{"compound": "m-hafnia", "system": "interstitial tungsten (W_i), defect charge -3, electron spin 1/2, point symmetry ~C1", "method": "DD-PBE0 on HSE06 geometries", "remark": "this charge is never the stable one", "total net spin on hafnium atoms [electrons]": 0.22, "total net spin on oxygen atoms [electrons]": 0.33, "total net spin on tungsten atoms [electrons]": 0.45}